Relaxed structures from a DFT study of interstitial H near the interface of HfO2/SiO2 on Si(110)

They can include metastable forms and reference structures, such as a clean host or a free molecule. Learned potentials proposed many of the starting structures, and made any amorphous part.

A periodic cell (H5Hf34O130Si122, charge -1), relaxed in r2SCAN:
291
Lattice="10.8885 0 0 0 11.549 0 -0.6497 0.8591 35.8661" pbc="T T T"
Si 2.397 5.881 0.143
Si 6.71 8.006 0.241
Si 2.536 9.893 0.227
Si 6.753 3.99 0.332
Si 8.014 6.026 0.263
Si 1.17 7.937 0.293
Si 7.904 10.068 0.324
Si 1.226 0.26 0.536
Si 6.493 0.407 0.505
Si 8.099 2.079 0.496
Si 2.582 2.168 0.457
Si 1.1 3.972 0.518
Si 3.922 5.995 2.052
Si 5.301 7.942 2.163
Si 3.879 9.835 2.204
Si 5.352 4.102 2.263
Si 9.328 6.012 2.261
Si 10.718 7.948 2.264
Si 9.325 9.887 2.255
Si 5.178 0.239 2.385
Si 10.762 0.206 2.431
Si 9.427 2.132 2.401
Si 3.928 2.214 2.365
Si 10.69 4.088 2.428
Si 2.59 6.022 4.085
Si 6.611 7.932 4.147
Si 6.632 0.222 4.233
Si 7.98 2.155 4.249
Si 6.654 4.108 4.226
Si 8.003 6.033 4.203
Si 1.185 7.927 4.193
Si 2.564 9.831 4.185
Si 7.991 9.846 4.199
Si 1.243 0.224 4.29
Si 2.544 2.196 4.264
Si 1.203 4.125 4.289
Si 5.276 0.239 6.146
Si 5.285 4.105 6.146
Si 3.91 6.02 6.065
Si 9.355 6.027 6.135
Si 5.276 7.934 6.086
Si 10.738 7.934 6.141
Si 3.924 9.855 6.123
Si 9.357 9.853 6.134
Si 10.722 0.236 6.152
Si 3.931 2.179 6.164
Si 9.363 2.171 6.173
Si 10.722 4.107 6.207
Si 1.215 0.251 8.034
Si 2.579 6.008 8.032
Si 7.987 6.025 8.046
Si 6.61 7.934 8.019
Si 6.63 0.252 8.067
Si 2.575 2.18 8.092
Si 8 2.179 8.108
Si 1.207 4.097 8.13
Si 6.632 4.093 8.09
Si 1.221 7.941 8.058
Si 2.571 9.87 8.068
Si 7.976 9.855 8.058
Si 10.68 0.254 9.875
Si 9.398 6.032 9.923
Si 5.25 7.922 9.939
Si 5.269 0.254 9.987
Si 9.373 2.202 10.045
Si 5.305 4.08 10.05
Si 3.906 5.971 9.992
Si -0.142 7.957 9.976
Si 3.919 9.868 10.023
Si 9.364 9.869 9.964
Si 3.889 2.188 10.058
Si -0.156 4.124 10.069
Si 1.13 11.768 11.741
Si 8.05 6.023 11.81
Si 6.716 7.939 11.762
Si 2.362 2.213 11.905
Si 1.282 7.891 11.856
Si 8.043 9.872 11.916
Si 6.694 11.829 11.85
Si 8.055 2.17 12.022
Si 6.704 4.118 11.984
Si 2.62 5.993 11.974
Si 2.535 9.888 11.963
Si 1.06 4.144 12.114
Si 5.182 0.515 13.594
Si 5.352 8.003 13.612
Si 3.838 2.409 13.661
Si 5.146 4.354 13.728
Si 4.147 9.983 13.714
Si -0.127 11.698 13.685
Si 9.29 6.016 13.788
Si -0.044 7.78 13.757
Si 9.5 9.668 13.807
Si 3.808 6.246 13.982
Si 9.254 1.905 14.103
Si 10.463 4.015 14.132
O 1.244 11.804 14.659
H 5.898 0.768 14.853
H 8.322 6.247 14.897
O 6.338 8.281 14.919
O 0.8 7.808 15.202
O 8.778 9.234 15.242
O 3.362 2.611 15.279
O 3.904 9.793 15.348
O 8.321 1.447 15.419
O 5.572 4.024 15.352
O 0.272 4.25 15.652
Si 7.282 9.162 15.87
O 6.904 10.739 16.007
Si 1.243 11.523 16.238
Si 4.32 3.515 16.262
O 0.414 10.147 16.433
Si 7.708 0.48 16.593
H 2.998 5.429 16.628
Si 0.931 8.621 16.578
Si 3.465 9.932 16.867
O 0.488 1.171 16.956
O 2.676 11.35 16.953
O 3.446 4.697 17.077
O 2.455 8.676 17.135
Si -0.172 4.497 17.175
O 9.347 5.362 17.297
O 7.185 8.468 17.318
O 6.657 1.256 17.544
O 8.879 11.488 17.587
O 4.691 2.833 17.659
O 0.023 7.988 17.728
O 10.377 3.158 18.013
O 0.966 5.277 18.02
O 4.55 9.937 18.073
Si 0.465 1.932 18.355
O 7.039 5.875 18.614
Si 8.628 5.741 18.672
O 1.929 2.34 18.933
Si 6.514 1.739 19.086
O 8.99 7.308 19.136
Hf 6.852 7.928 19.146
Hf 3.703 3.644 19.211
O 7.269 3.134 19.31
Si 10.5 7.955 19.266
Hf 9.163 11.092 19.474
O -0.086 1.004 19.605
Si 1.245 5.493 19.621
O 4.765 7.903 19.618
Si 4.238 9.488 19.619
O 2.834 5.547 19.802
O 5.067 1.885 19.887
O 7.742 9.587 19.872
O 7.35 0.59 19.961
O 8.993 4.959 20.049
O 10.404 9.399 19.995
O 0.567 6.921 20.058
O 2.743 9.813 20.091
O 5.026 4.743 20.388
O 0.581 4.296 20.485
Hf 6.99 4.524 20.684
O 5.253 10.114 20.708
Hf 1.623 1.497 21.029
O 3.045 2.948 21.035
O 6.674 6.694 20.982
Hf 4.448 6.595 21.327
O 9.065 11.255 21.529
Hf 6.934 10.756 21.571
O 3.158 12.031 21.788
Hf 4.609 2.069 21.932
Hf 10.084 4.654 21.902
O 3.066 7.941 21.958
O 0.727 11.203 21.968
O 6.382 3.074 22.058
O 9.522 7.424 22.073
Hf 2.474 9.997 22.097
Hf 9.983 9.409 22.23
O 8.067 5.015 22.503
O 7.789 9.203 22.603
O 5.668 11.98 22.607
O 9.441 2.865 22.665
O 3.393 5.556 22.747
O 1.017 2.176 22.782
Hf 7.703 7.104 22.782
O 0.943 8.774 22.927
O 0.51 5.538 22.974
O 5.578 7.387 23.061
Hf 10.142 0.865 23.186
Hf 1.78 6.971 23.407
O 3.729 2.896 23.696
Hf 7.578 2.896 23.723
O 3.773 10.004 23.716
O 8.225 0.955 23.846
O 9.81 10.488 23.89
O 5.966 4.681 24.428
Hf 4 4.817 24.486
Hf 4.952 11.661 24.54
Hf 4.867 8.476 24.572
O 6.267 10.112 24.616
Hf 1.902 2.299 24.697
O 8.317 6.712 24.727
O 6.038 1.863 24.765
O 3.313 7.11 24.797
O 0.181 1.154 24.971
O 3.113 0.764 25.224
O 2.062 4.279 25.239
O 0.669 6.808 25.335
Hf 8.263 10.538 25.364
O 7.944 3.509 25.625
Hf 7.132 5.44 25.987
O 5.853 7.085 25.971
O 9.677 9.2 25.979
Hf 9.778 7.324 26.091
O 8.863 12.031 26.442
O 3.881 5.411 26.618
O 4.487 9.234 26.564
O 5.241 11.809 26.605
Hf 6.429 2.335 26.709
Hf 1.738 5.677 26.761
O 1.586 2.055 26.851
Hf -0.121 12.078 27.006
O 7.358 9.855 27.052
O 4.385 2.565 27.158
O 8.56 6.134 27.31
O 1.72 10.838 27.338
Hf 3.234 0.796 27.372
O 6.22 4.266 27.385
Hf 4.441 7.34 27.423
O 0.125 4.677 27.534
O 2.427 7.549 27.574
Hf 5.703 10.207 27.878
O -0.151 7.423 27.968
Hf 1.099 9.043 28.231
O -0.451 1.765 28.446
Hf 4.38 4.183 28.386
O 2.441 4.562 28.445
O 10.369 10.465 28.436
O 6.802 1.621 28.486
Hf 1.021 3.049 28.663
O 5.334 8.504 28.905
Hf 9.758 5.68 28.951
O 4.889 6.061 28.997
O 4.274 11.438 28.985
O 2.612 1.837 29.233
O 8.238 4.628 29.702
O 8.019 11.283 29.651
Si 9.495 10.642 29.798
Si 7.292 1.154 29.94
O 1.722 8.984 30.043
O 0.179 4.342 30.102
O 4.665 3.298 30.286
O 9.226 9.164 30.295
Hf 4.084 1.144 30.554
O 8.326 2.193 30.596
O 9.731 6.734 30.634
Hf 5.347 7.225 30.598
O -0.49 11.49 30.833
O 6.01 0.918 30.89
Si 8.157 3.743 31.043
O 7.214 7.553 31
Si 8.778 7.904 31.177
O 3.979 8.405 31.339
Si 2.384 8.492 31.456
O 0.42 2.314 31.609
Si 0.041 3.898 31.673
Si 5.176 4.05 31.684
O 4.82 5.6 31.677
O 6.774 3.898 31.855
O 1.784 7.04 31.856
Si -0.241 0.899 32.093
O 9.377 4.079 32.083
O 3.265 11.779 32.086
O 1.091 4.664 32.632
O 1.986 9.504 32.642
O 8.976 8.352 32.722
O 4.407 3.12 32.794
O 9.266 1.127 32.899
Si 1.276 6.207 33.136
Si 2.26 11.027 33.108
O 0.831 11.771 33.078
O -0.193 6.642 33.62
Si 9.574 7.702 34.053
Si 4.345 3.085 34.425
O 2.262 6.431 34.426
Si 8.963 1.187 34.479
O 2.737 10.961 34.668
O 8.135 2.524 34.893
O 2.802 3.098 34.908
O 5.108 4.437 34.926
O 8.421 6.91 34.862
H 5.159 8.84 34.914
O 8.192 11.363 34.889
O 5.028 1.717 34.98
O -0.631 8.859 34.959
O -0.499 1.313 35.191
H -0.493 4.65 35.244

A periodic cell (H5Hf34O130Si122, charge -1), relaxed in r2SCAN:
291
Lattice="10.8885 0 0 0 11.549 0 -0.6497 0.8591 35.8661" pbc="T T T"
Si 2.39 5.866 0.16
Si 2.536 9.878 0.241
Si 6.748 3.974 0.339
Si 8.01 6.011 0.271
Si 1.168 7.924 0.305
Si 6.702 7.989 0.254
Si 7.895 10.051 0.338
Si 6.487 0.391 0.518
Si 8.092 2.063 0.51
Si 2.577 2.15 0.461
Si 1.095 3.954 0.528
Si 1.223 0.241 0.556
Si 3.914 5.98 2.075
Si 5.294 7.926 2.177
Si 3.873 9.819 2.222
Si 5.344 4.085 2.266
Si 9.325 5.995 2.268
Si 10.715 7.932 2.272
Si 9.319 9.87 2.269
Si 5.171 0.224 2.398
Si 9.426 2.114 2.413
Si 3.92 2.197 2.372
Si 10.685 4.071 2.438
Si 10.759 0.187 2.454
Si 2.582 6.006 4.113
Si 6.628 0.205 4.243
Si 6.65 4.09 4.221
Si 7.997 6.015 4.207
Si 1.178 7.912 4.2
Si 6.605 7.913 4.157
Si 2.558 9.815 4.205
Si 7.985 9.828 4.213
Si 1.234 0.205 4.318
Si 7.977 2.137 4.258
Si 2.534 2.177 4.269
Si 1.195 4.108 4.301
Si 5.279 4.083 6.132
Si 3.906 6.002 6.097
Si 9.347 6.012 6.139
Si 5.272 7.917 6.096
Si 10.729 7.919 6.14
Si 3.923 9.838 6.141
Si 5.273 0.221 6.156
Si 10.713 0.215 6.185
Si 3.924 2.157 6.162
Si 9.356 2.151 6.184
Si 10.713 4.09 6.218
Si 9.346 9.835 6.153
Si 7.978 6.012 8.047
Si 1.216 7.933 8.048
Si 6.6 7.922 8.029
Si 1.21 0.218 8.071
Si 6.621 0.229 8.081
Si 2.564 2.15 8.084
Si 7.997 2.152 8.12
Si 1.204 4.073 8.137
Si 6.63 4.075 8.06
Si 2.566 5.995 8.07
Si 7.972 9.84 8.084
Si 2.575 9.851 8.09
Si 9.413 6.026 9.905
Si 5.236 7.924 9.949
Si -0.179 11.754 9.945
Si 9.4 2.146 10.038
Si 3.879 2.159 10.038
Si 5.277 4.061 9.987
Si 3.901 5.97 10.04
Si -0.144 7.955 9.951
Si 9.344 9.853 10.007
Si 5.261 11.776 10.002
Si -0.168 4.1 10.065
Si 3.89 9.862 10.074
Si 6.725 7.913 11.742
Si 6.823 4.064 11.769
Si 8.08 6.018 11.79
Si 1.23 7.908 11.849
Si 2.353 2.204 11.871
Si 1.114 11.763 11.871
Si 6.66 11.783 11.884
Si 8.058 2.105 11.978
Si 2.538 5.985 12.007
Si 2.522 9.868 12.049
Si 8.066 9.853 12.003
Si 1.018 4.109 12.119
Si 5.37 4.136 13.514
Si 5.134 0.475 13.638
Si 3.826 2.386 13.608
Si 5.434 8.018 13.645
Si 4.08 6.049 13.82
Si 9.272 6.045 13.791
Si -0.044 7.793 13.774
Si 4.152 9.922 13.817
Si -0.191 11.838 13.812
Si 9.574 9.734 13.927
Si 9.134 1.984 14.114
Si 10.442 4.045 14.135
O 6.516 8.328 14.841
O 0.966 0.687 14.949
H 5.854 0.818 14.866
H 8.292 6.237 14.899
O 3.308 2.842 15.138
O 0.93 7.565 15.058
O 5.676 3.976 15.176
O 3.572 5.524 15.332
O 8.188 1.544 15.424
O 8.827 9.398 15.363
O 4.114 9.611 15.445
O 0.357 4.269 15.584
O 0.941 9.833 15.809
Si 4.163 4.066 15.853
Si 7.306 9.252 15.9
O 6.833 10.804 16.044
Si 1.308 11.319 16.235
Si 7.552 0.606 16.618
Si 1.151 8.27 16.586
O 2.86 11.428 16.706
Si 3.566 9.977 16.915
H 1.309 6.901 17.137
Si 0.062 4.297 17.162
O 7.125 8.5 17.304
O 2.587 8.772 17.321
O 4.132 3.919 17.442
O 6.441 1.403 17.517
O 9.661 5.238 17.497
O 0.496 11.854 17.528
O -0.129 8.66 17.638
O -0.294 2.797 17.654
O 8.69 11.676 17.667
O 1.306 4.812 18.087
O 4.607 10.096 18.175
Si 0.491 1.629 18.428
O 7.153 5.839 18.566
Si 8.745 5.731 18.712
O 1.935 2.104 19.019
O 9.032 7.34 19.046
Si 6.467 1.765 19.105
Hf 6.867 7.888 19.119
Si 10.491 8.126 19.098
O 7.318 3.101 19.342
Hf 3.571 3.701 19.311
Hf 9.091 11.117 19.5
Si 1.279 5.538 19.575
O 4.786 7.923 19.61
O 4.96 2.054 19.742
O 0.602 7.002 19.692
Si 4.231 9.503 19.653
O -0.244 1.097 19.809
O 2.853 5.624 19.907
O 7.667 9.584 19.867
O 7.188 0.563 19.979
O 8.987 4.995 20.133
O 10.329 9.423 20.078
O 2.725 9.803 20.124
O 5.009 4.736 20.418
O 0.555 4.451 20.518
Hf 6.986 4.514 20.688
O 5.172 10.07 20.85
O 6.673 6.672 20.966
Hf 1.585 1.441 21.094
O 2.953 2.96 21.125
Hf 4.447 6.603 21.329
O 8.989 11.252 21.545
Hf 6.881 10.719 21.617
O 3.17 12.024 21.813
Hf 4.565 2.097 21.939
O 6.363 3.053 22.046
Hf 10.075 4.717 21.966
O 3.066 7.935 21.992
O 0.722 11.186 22.008
O 9.539 7.328 22.084
Hf 2.48 9.981 22.12
Hf 9.962 9.361 22.225
O 8.021 4.987 22.542
O 7.806 9.14 22.581
O 5.658 12.021 22.617
O 9.438 2.89 22.699
O 0.993 2.162 22.842
O 3.423 5.558 22.782
Hf 7.693 7.072 22.792
O 0.927 8.748 22.937
O 0.546 5.531 23.043
O 5.59 7.388 23.069
Hf 10.115 0.861 23.209
Hf 1.8 6.974 23.453
O 3.743 2.874 23.711
Hf 7.568 2.916 23.727
O 3.776 10.001 23.749
O 8.224 0.974 23.899
O 9.771 10.474 23.879
O 5.978 4.673 24.445
Hf 4.012 4.801 24.509
Hf 4.956 11.678 24.546
Hf 4.885 8.48 24.584
O 6.291 10.13 24.58
Hf 1.887 2.282 24.727
O 8.334 6.719 24.745
O 6.036 1.875 24.793
O 3.335 7.117 24.837
O 0.17 1.123 25.003
O 3.115 0.76 25.246
O 2.074 4.264 25.264
O 0.679 6.816 25.38
Hf 8.274 10.55 25.381
O 7.957 3.512 25.637
Hf 7.151 5.439 26.004
O 5.869 7.077 25.984
O 9.717 9.231 26.008
Hf 9.786 7.348 26.117
O 8.851 12.032 26.49
O 3.891 5.4 26.636
O 4.505 9.227 26.574
O 5.253 11.794 26.614
Hf 6.454 2.332 26.725
Hf 1.747 5.663 26.785
O 1.584 2.04 26.876
O 7.358 9.816 27.04
Hf -0.123 12.062 27.037
O 4.399 2.552 27.178
O 8.571 6.139 27.33
Hf 3.245 0.787 27.389
O 6.234 4.261 27.398
Hf 4.451 7.331 27.429
O 1.728 10.829 27.363
O 0.134 4.668 27.56
O 2.436 7.536 27.602
Hf 5.719 10.197 27.888
O -0.15 7.424 27.998
Hf 1.112 9.035 28.251
Hf 4.394 4.173 28.398
O 6.795 1.621 28.514
O -0.443 1.751 28.479
O 2.453 4.546 28.465
O -0.51 10.452 28.468
Hf 1.029 3.036 28.686
O 5.337 8.497 28.92
Hf 9.767 5.675 28.967
O 4.901 6.053 29.006
O 4.286 11.427 29.001
O 2.618 1.822 29.255
O 8.248 4.618 29.718
O 8.024 11.28 29.657
Si 9.494 10.628 29.821
Si 7.294 1.147 29.961
O 0.188 4.333 30.124
O 1.726 8.976 30.067
O 4.675 3.283 30.298
O 9.199 9.153 30.311
Hf 4.093 1.129 30.569
O 8.329 2.183 30.62
Hf 5.346 7.215 30.608
O 9.737 6.725 30.656
O 6.018 0.903 30.917
O -0.492 11.465 30.867
O 7.213 7.525 31.026
Si 8.162 3.736 31.06
Si 8.774 7.888 31.194
O 3.982 8.394 31.363
Si 2.388 8.484 31.477
O 0.419 2.301 31.631
Si 0.043 3.887 31.692
Si 5.179 4.04 31.694
O 4.813 5.588 31.687
O 6.777 3.895 31.871
O 1.788 7.031 31.88
Si -0.238 0.886 32.115
O 9.38 4.07 32.103
O 3.269 11.769 32.105
O 1.092 4.652 32.657
O 8.977 8.342 32.738
O 1.987 9.495 32.665
O 4.41 3.105 32.803
O 9.268 1.115 32.921
Si 2.264 11.019 33.126
O 0.836 11.767 33.106
Si 1.279 6.195 33.155
O -0.187 6.634 33.646
Si 9.574 7.691 34.067
Si 4.343 3.069 34.431
O 2.265 6.416 34.449
Si 8.954 1.168 34.496
O 2.742 10.95 34.688
O 8.127 2.507 34.908
O 2.799 3.08 34.915
O 5.105 4.421 34.934
O 8.419 6.897 34.875
H 5.149 8.824 34.929
O 8.178 11.345 34.9
O 5.024 1.702 34.993
O 10.251 8.85 34.977
O -0.517 1.288 35.226
H -0.501 4.635 35.256

A periodic cell (H5Hf34O130Si122, charge +1), relaxed in r2SCAN:
291
Lattice="10.8885 0 0 0 11.549 0 -0.6497 0.8591 35.8661" pbc="T T T"
Si 2.4 5.853 0.153
Si 6.71 7.976 0.244
Si 2.542 9.867 0.239
Si 6.759 3.962 0.328
Si 8.018 6 0.255
Si 1.181 7.911 0.306
Si 7.904 10.036 0.327
Si 1.229 0.23 0.546
Si 6.498 0.376 0.515
Si 2.583 2.137 0.455
Si 8.101 2.05 0.502
Si 1.104 3.943 0.521
Si 3.928 5.966 2.065
Si 5.306 7.912 2.169
Si 3.888 9.805 2.214
Si 5.357 4.073 2.26
Si 9.335 5.982 2.256
Si 10.724 7.918 2.272
Si 9.329 9.854 2.26
Si 5.183 0.209 2.396
Si 10.764 0.173 2.439
Si 9.435 2.102 2.405
Si 3.935 2.184 2.361
Si 10.693 4.058 2.431
Si 2.593 5.991 4.097
Si 6.619 7.898 4.148
Si 6.641 0.19 4.241
Si 7.987 2.124 4.25
Si 6.663 4.077 4.216
Si 8.011 6.001 4.197
Si 1.192 7.897 4.198
Si 2.569 9.8 4.191
Si 7.996 9.813 4.204
Si 1.249 0.192 4.292
Si 2.546 2.163 4.254
Si 1.209 4.094 4.29
Si 3.938 2.143 6.145
Si 5.29 4.07 6.128
Si 3.918 5.987 6.076
Si 9.365 5.995 6.129
Si 5.282 7.901 6.084
Si 10.744 7.903 6.142
Si 3.936 9.822 6.123
Si 9.363 9.82 6.14
Si 5.283 0.206 6.152
Si 10.727 0.202 6.152
Si 9.371 2.136 6.171
Si 10.728 4.074 6.207
Si 1.228 0.206 8.027
Si 2.583 5.975 8.046
Si 7.992 5.996 8.034
Si 6.616 7.903 8.014
Si 6.635 0.214 8.078
Si 2.585 2.137 8.067
Si 8.005 2.138 8.102
Si 1.219 4.056 8.128
Si 6.644 4.061 8.058
Si 1.235 7.916 8.056
Si 2.589 9.837 8.069
Si 7.98 9.822 8.064
Si 9.418 6.005 9.9
Si 5.261 7.905 9.94
Si 10.701 11.743 9.871
Si 3.909 2.143 10.018
Si 9.399 2.135 10.021
Si 5.317 4.038 10.007
Si 3.934 5.947 9.998
Si -0.149 7.938 9.956
Si 3.921 9.842 10.038
Si 9.349 9.839 9.985
Si 5.293 11.759 10.014
Si -0.162 4.081 10.053
Si 2.373 2.182 11.831
Si 6.837 4.04 11.838
Si 8.086 6.007 11.789
Si 1.278 7.891 11.839
Si 6.725 7.899 11.762
Si 1.13 11.743 11.754
Si 2.548 5.95 11.934
Si 6.675 11.78 11.924
Si 8.105 2.08 11.999
Si 8.075 9.829 11.986
Si 2.548 9.871 11.996
Si 1.03 4.08 12.104
Si 3.795 2.383 13.603
Si 5.332 4.141 13.552
Si 5.138 0.489 13.677
Si 4.051 6.064 13.742
Si -0.091 7.736 13.692
Si 5.422 8.031 13.658
Si -0.106 11.755 13.715
Si 9.268 5.967 13.805
Si 4.136 9.942 13.78
Si 9.559 9.699 13.921
Si 9.213 1.905 14.128
Si 10.469 3.984 14.14
O 1.251 0.434 14.689
H 5.802 0.799 14.947
H 8.319 6.24 14.919
O 6.434 8.309 14.922
O 3.187 2.869 15.099
O 5.514 4.076 15.239
O 3.35 5.584 15.227
H 1.637 6.795 15.293
O 1.028 7.574 15.267
O 8.817 9.32 15.348
O 8.245 1.483 15.419
O 3.911 9.623 15.406
O 0.301 4.299 15.627
Si 3.968 4.132 15.832
Si 7.301 9.216 15.937
O 6.853 10.778 16.047
O 0.616 10.012 16.132
Si 1.312 11.492 16.211
Si 7.604 0.564 16.627
Si 1.056 8.574 16.657
Si 3.539 9.908 16.934
O 2.757 11.329 16.899
O 0.457 0.901 17.128
Si -0.124 4.48 17.175
O 9.393 5.338 17.331
O 2.53 8.643 17.276
O 3.888 4.024 17.414
O 7.171 8.497 17.355
O 6.516 1.384 17.527
O 8.759 11.597 17.642
O -0.01 8.056 17.696
O 10.456 3.091 17.919
O 1.036 5.268 17.987
O 4.595 9.967 18.149
Si 0.468 1.857 18.411
O 7.045 5.878 18.615
Si 8.632 5.738 18.684
O 1.929 2.256 18.992
Si 6.5 1.785 19.114
O 8.989 7.32 19.113
Hf 6.844 7.924 19.195
O 7.307 3.146 19.332
Si 10.472 7.997 19.26
Hf 3.644 3.712 19.354
Hf 9.084 11.126 19.521
Si 1.236 5.526 19.607
O -0.166 1.037 19.688
O 4.987 2.06 19.729
O 4.772 7.909 19.66
Si 4.245 9.491 19.696
O 2.817 5.566 19.842
O 7.7 9.602 19.915
O 7.23 0.593 19.986
O 0.579 6.971 19.993
O 10.372 9.445 19.965
O 8.993 4.977 20.067
O 2.737 9.818 20.116
O 0.556 4.328 20.443
O 5.019 4.786 20.472
Hf 6.992 4.541 20.716
O 5.223 10.098 20.823
O 6.71 6.714 21
Hf 1.593 1.467 21.083
O 2.977 2.967 21.128
Hf 4.488 6.64 21.43
O 9.022 11.282 21.551
Hf 6.908 10.763 21.673
O 3.165 12.039 21.794
Hf 10.088 4.634 21.913
Hf 4.567 2.117 21.997
O 6.374 3.065 22.049
O 3.083 7.965 22.001
O 0.717 11.2 21.991
O 9.539 7.451 22.059
Hf 2.487 9.999 22.143
Hf 9.994 9.435 22.248
O 8.076 5.019 22.51
O 7.809 9.207 22.642
O 5.639 12.027 22.634
O 9.428 2.862 22.681
O 1.001 2.178 22.828
O 3.401 5.569 22.788
Hf 7.741 7.116 22.811
O 0.947 8.776 22.941
O 0.516 5.54 22.959
O 5.609 7.403 23.09
Hf 10.13 0.881 23.24
Hf 1.775 6.97 23.447
O 3.745 2.896 23.725
Hf 7.56 2.903 23.748
O 3.769 10.018 23.76
O 8.209 0.958 23.869
O 9.81 10.497 23.907
O 5.976 4.68 24.436
Hf 4.011 4.846 24.543
Hf 4.879 8.492 24.621
O 6.276 10.133 24.602
Hf 4.95 11.683 24.585
O 8.343 6.707 24.739
O 6.036 1.878 24.794
Hf 1.894 2.306 24.752
O 3.336 7.115 24.815
O 0.171 1.168 25.014
O 3.112 0.774 25.256
O 2.073 4.288 25.269
O 0.686 6.804 25.341
Hf 8.266 10.533 25.401
O 7.954 3.513 25.638
Hf 7.149 5.441 26.012
O 5.863 7.081 25.987
O 9.69 9.199 25.992
Hf 9.797 7.324 26.114
O 8.864 12.027 26.474
O 3.886 5.42 26.649
O 4.514 9.237 26.593
O 5.257 11.808 26.636
Hf 6.438 2.341 26.742
Hf 1.738 5.684 26.814
O 1.588 2.054 26.887
O 7.356 9.831 27.058
Hf -0.118 12.072 27.05
O 4.392 2.569 27.176
O 8.572 6.139 27.328
Hf 3.243 0.798 27.416
O 6.226 4.274 27.399
O 1.731 10.841 27.373
Hf 4.463 7.339 27.461
O 0.133 4.662 27.562
O 2.452 7.556 27.599
Hf 5.724 10.208 27.927
O -0.109 7.397 27.97
Hf 1.116 9.043 28.26
Hf 4.388 4.178 28.419
O 6.796 1.646 28.524
O -0.442 1.754 28.488
O 2.45 4.56 28.475
O 10.371 10.447 28.456
Hf 1.028 3.044 28.704
O 5.356 8.501 28.938
Hf 9.763 5.667 28.978
O 4.9 6.056 29.027
O 4.286 11.437 29.016
O 2.628 1.836 29.26
O 8.015 11.287 29.637
O 8.247 4.617 29.727
Si 9.482 10.626 29.811
Si 7.297 1.155 29.968
O 0.187 4.341 30.13
O 1.726 8.973 30.072
O 4.682 3.291 30.305
O 9.172 9.151 30.289
Hf 4.098 1.14 30.593
O 8.336 2.184 30.626
O 9.745 6.737 30.645
Hf 5.35 7.209 30.639
O 6.022 0.906 30.923
O -0.5 11.458 30.855
Si 8.166 3.735 31.073
O 7.218 7.511 31.053
Si 8.777 7.892 31.195
O 3.984 8.398 31.366
Si 2.389 8.478 31.484
O 0.418 2.296 31.609
Si 0.047 3.883 31.698
Si 5.185 4.038 31.708
O 4.814 5.585 31.71
O 6.782 3.894 31.883
O 1.797 7.021 31.876
Si -0.238 0.88 32.103
O 9.386 4.071 32.111
O 3.275 11.759 32.109
O 1.102 4.641 32.659
O 9.007 8.353 32.732
O 1.983 9.486 32.671
O 4.415 3.084 32.8
O 9.272 1.109 32.913
Si 2.263 11.01 33.125
O 0.839 11.763 33.092
Si 1.29 6.186 33.153
O -0.175 6.627 33.646
Si 9.587 7.688 34.062
Si 4.347 3.05 34.43
O 2.277 6.405 34.447
Si 8.963 1.156 34.488
O 2.742 10.944 34.687
O 8.137 2.495 34.904
O 2.803 3.065 34.91
O 5.109 4.403 34.932
O 8.424 6.894 34.859
H 5.15 8.812 34.925
O 8.191 11.332 34.896
O 5.027 1.685 34.997
O -0.63 8.839 34.987
O -0.505 1.277 35.214
H -0.498 4.625 35.255
